Simulation summary

Compound	System	Functional	Remark	(+2/0) charge transition level above the VBM of amorphous InGa₃Zn₂O₈ [eV]
an O vacancy near the interface of amorphous Al2O3 on amorphous InGa3Zn2O8	0.3 Å into the amorphous InGa3Zn2O8 from interface 1	TASK	one site in one model; the glass itself may hold the carrier; includes a wider rearrangement of the stack; a lower structure may be missing; the same calculation in HSE06 missed its lab check	1.86